At the ωB97M(2)//PBE0-D3(BJ) level, the gas-phase reaction ZrCl4 + H2O → ZrCl3(OH) + HCl (remark: not checked against measurements) shows a ΔH_298K for the reaction of 11.0 kJ mol⁻¹.
According to r2SCAN+rVV10, Cl2 adsorbed on bare β-Ga2O3(010) (coverage 0.73 per nm², intact) (remark: the surface is metastable, as it has a lower form; at best metastable, as a reacted form is lower in r2SCAN+rVV10) has an adsorbate net charge from Bader analysis of -0.11 e and a vacuum level shift ΔE_vac due to adsorption of -0.02 eV.
According to rev-vdW-DF2, an ordered monolayer of the phosphonic acid C12H11O3P (R-PO(OH)2 → RPO3H* + ½ H2, R = biphenyl-4-yl) on bare TiN(100) (3.2 molecules per nm², 2 per cell) (remark: this kind of calculation missed its lab check) has a monolayer height, measured from the uncoated surface's highest atom to the molecules' highest atom with H omitted of 9.9 Å.
At the PBEsol on HSE06 geometries level, Al on Si's site next to Zn on Si's site in diamond cubic Si in Fd-3m (charge 0, spin 1/2, about Cs symmetry, nucleus: Si with 1 Zn at 2.32 Å and 3 Si at 2.33 to 2.36 Å, 4.06 Å from the atom with the most spin) (remark: the cell is far too small for this state) shows a net spin within the atom's Voronoi cell of 0.007 electrons.
At the DFT (r2SCAN) level, the Cl interstitial in C-type dysprosia (remark: the spin is unsure; a lower state may be missing; the guest may have taken a host atom's site; 4f moments left out) shows a number of unpaired electrons per defect of charge 0 of 1, a number of unpaired electrons per defect of charge -1 of 0.0 and a Cl site-projected magnetic moment inside the PAW augmentation sphere, defect charge 0 of 0.01 μ_B.
At the r2SCAN+rVV10 level, tetragonal HfO2:Gd,Nb (P42/nmc, 3.12% Gd and 3.12% Nb relative to all cations) (stress-free, one quasi-random Hf30GdNbO64 cell) (remark: not checked against measurements) shows an ε∞ (mean) of 4.79.
According to PBEsol on r2SCAN+rVV10 geometries, a free-standing (001) slab of polar orthorhombic (Pca21) Hf0.5Zr0.5O2 with 3 cation layers (polar axis c, Hf and Zr in alternate planes, bare) (remark: not checked against measurements) has an E(parent bulk) − E(monoclinic P21/c bulk) of 55.8 meV per cation.
According to scalar-relativistic PBE0, a two-atom system of uncharged V and Fe in free space (lowest electronic state found, relative to the separate atoms) (remark: not checked against measurements) has a pair potential V(r) at r = 0.2 Å of 11046.6 eV, a pair potential V(r) at r = 0.25 Å of 6732.6 eV, a pair potential V(r) at r = 0.3 Å of 4304.3 eV, a pair potential V(r) at r = 0.35 Å of 2893.8 eV, a pair potential V(r) at r = 0.4 Å of 2040.4 eV and a pair potential V(r) at r = 0.45 Å of 1486.8 eV.
At the transition-state theory on r2SCAN+rVV10 level, the reaction aniline → NHPh* + H* (by N-H scission) on (-111) facet of monoclinic HfO2 bearing 2.3 terminal and 2.3 bridging hydroxyl (OH) groups per square nanometer (1.31 nm² cell, gas at 10 Pa) (remark: this method missed its lab check on sticking probabilities; the adsorbed and transition states count from slightly different forms of the surface; the product can fall back, so it assumes a further step that takes 1 s; the reference surface relaxed to a lower form; the surface rearranged as it relaxed; with estimated vibrations) shows a log10(net TOF / s⁻¹) at 150 °C, without competing reactions of -7.6, a log10(net TOF / s⁻¹) at 250 °C, without competing reactions of -6.0, a log10(net TOF / s⁻¹) at 350 °C, without competing reactions of -6.0 and a log10(net TOF / s⁻¹) at 450 °C, without competing reactions of -7.0.
According to B3LYP-D4/C-PCM, the first intermediate in the aqueous cleavage of the Si-H bond of Si(SiH3)(NH2)(OH)-H (a cluster model of silicon with nitrogen) by F⁻ (3 further explicit waters, etchant at 1 mol/L, associative path; at this point: adduct) has a Si–H(leaving group) distance of 1.488 Å, a new Si–F bond length of 1.842 Å and a bond angle between the newly attached and departing groups of 86 degrees.
According to ωB97M-V//ωB97X-D3(BJ), the gas-phase ion-pair formation e⁻ + Ir(hfac)(CO) → Ir(hfac)⁻ + CO⁺ + e⁻ (hfac: hexafluoroacetylacetonato) (remark: not checked against measurements; spin-contaminated) has a thermodynamic threshold energy at 0 K of 15.26 eV.
At the harmonic transition-state theory on RPBE//rev-vdW-DF2 level, the loss of one H atom from adsorbed CH3C(CH2)(CH3)NH2 to the Ru(0001) surface, leaving CH3C(CH)(CH3)NH2* and H* shows a log10 kf(200 °C) in s⁻¹ of 10.0, a log10 kf(300 °C) in s⁻¹ of 10.6, a log10 kf(400 °C) in s⁻¹ of 11.0 and a log10 kb (s⁻¹ per site, unit coverages) at 300 °C of 7.2.
At the HSE06 on r2SCAN+rVV10 geometries level, rutile TiO2 with 2 Al for Ti and 1 O vacancy in 12 formula units (one quasi-random cell, stress-free, space group P1) (remark: not checked against measurements) shows a computed band-gap energy of 3.52 eV.
According to r2SCAN-D4//ωB97X-D3(BJ) (ωB97X-V for some structures), the gas-phase addition of CH3OH to WOF4 to form W(CH3O)(OH)F4 (remark: not checked against measurements) has an enthalpy of activation at 298 K (singlet pathway, from separated reactants) of 25.8 kJ mol⁻¹.
According to rev-vdW-DF2//r2SCAN+rVV10, the reaction C5H9O2* + H2 → tBuCOOH + H* at a full inhibitor layer of pivalic acid (bound by tBuCOOH + OH* → C5H9O2* + H2O; 3.6 per nm²) on a-Al2O3 with an OH site density of 7.2 sites/nm² (1.11 nm² cell) (remark: r2SCAN+rVV10 missed its lab check on layers' densities and losses; a higher saddle may lie on the way; one patch of a glass that a learned potential made; the slab has a lower form) has a transition-state energy relative to the adsorbed state of 1.34 eV and an apparent barrier (transition state vs. separated reactants) of 1.29 eV.
According to RPBE, F2 on clean W(110) (coverage 0.88 per nm², reacted: split into 2 × F (on W), 1 F-F bond opened) (remark: the same calculation in r2SCAN+rVV10 missed its lab check) has a reactive adsorption energy from the gas (negative if exothermic) of -7.22 eV.
According to rev-vdW-DF2, Ni/Si-terminated NiSi(111) with one Ni atom 4.0 Å below the surface replaced by I (axes b < a < c) (remark: metastable, as a structure with a displaced host atom lies over 1 eV lower) has a h_I above the clean-surface top atomic plane of -3.54 Å, an off-site displacement of I of 0.60 Å, a distance from the iodine atom to its nearest nickel neighbor of 2.41 Å, a distance from the iodine atom to its nearest silicon neighbor of 2.60 Å, a net Bader charge of I of -0.29 e and a maximum host-atom displacement of 1.18 Å.
At the transition-state theory with Eckart tunneling on r2SCAN-D4//ωB97X-D3(BJ) level, the gas-phase addition MoO2Br2 + NH3 → MoO(NH2)(OH)Br2 (remark: not checked against measurements; may be far slower at low pressure) shows a log₁₀ of the rate coefficient in cm³ molecule⁻¹ s⁻¹ at 100 °C in the high-pressure limit of -25.4, a log₁₀ of the rate coefficient in cm³ molecule⁻¹ s⁻¹ at 200 °C in the high-pressure limit of -22.9, a log₁₀ of the rate coefficient in cm³ molecule⁻¹ s⁻¹ at 300 °C in the high-pressure limit of -21.3 and a log₁₀ of the rate coefficient in cm³ molecule⁻¹ s⁻¹ at 400 °C in the high-pressure limit of -20.1.
According to hybrid DFT (HSE06), IrMg3 in #194 (r2SCAN structure) has an average Fermi velocity of 8.70 ×10⁵ m/s.
At the LAK on r2SCAN geometries level, a Ga atom (bonded to 5 O; 3.50 Å from the defect) at an O vacancy holding one H (charge +1; as H on metal; the missing O was bonded to 1 Ga and 3 Zn; nearest metals Ga at 1.8 Å, Zn at 1.9 Å, Zn at 2.9 Å, Zn at 3.1 Å and Ga at 3.3 Å) in a-InGaZnO4 obtained at a quenching rate of 3 K ps⁻¹ (remark: such values missed their lab check; a learned potential made the glass; includes a lasting rearrangement of the glass) shows a quadrupole interaction constant C_Q of the ⁷¹Ga nucleus of -7.6 MHz.
At the DFT (r2SCAN) level, the 11 O atoms (those within 4 Å of the defect) at an O vacancy (charge +2; the missing O was bonded to 3 In and 1 Ga; nearest metals Ga at 1.6 Å, In at 2.1 Å, In at 2.5 Å, In at 2.8 Å and In at 3.3 Å) in amorphous In-Ga-Zn oxide (In:Ga:Zn = 4:1:1) (remark: not checked against measurements; a learned potential made the glass; without the cell's charged background, about 0.2 eV higher per unit of positive charge) shows an initial-state contribution to the mean oxygen 1s binding-energy shift from the same atoms in the absence of the defect of -0.04 eV.
According to PBEsol + Boltzmann transport with a constant relaxation time, C11b molybdenum digermanide (r2SCAN structure) (remark: the same calculation in r2SCAN missed its lab check on Hall coefficients for a constant mean free path; the mean Hall coefficient's sign depends on the scattering that is assumed) has a low-field ordinary Hall constant at 295 K for a field applied along the a direction (positive if hole-like) of -4.13 ×10⁻¹⁰ m³/C, a 295 K low-field ordinary Hall coefficient (B along c, electrons negative, holes positive) of 40.6 ×10⁻¹⁰ m³/C and a directional mean of the ordinary Hall coefficient for ωcτ ≪ 1 at 295 K (RH < 0 for electrons) of 10.8 ×10⁻¹⁰ m³/C.
According to rev-vdW-DF2, a 5-layer stack of WSe2 in AbA BcB CbC AcA CaC stacking (sites lettered from the bottom, anions in capitals) (remark: not checked against measurements) has a computed band-gap energy of 1.04 eV.
At the B3LYP-D4/C-PCM with no outer waters level, the [MoO(OH)3(H2O)] species in an aqueous medium (distorted trigonal bipyramidal, doublet) shows a molybdenum–oxo bond distance of 1.694 Å, a shortest Mo–OH bond length of 1.934 Å, a max. molybdenum–hydroxide bond length r(Mo–OH) of 1.941 Å and a Mo–O(H2O) bond length of 2.186 Å.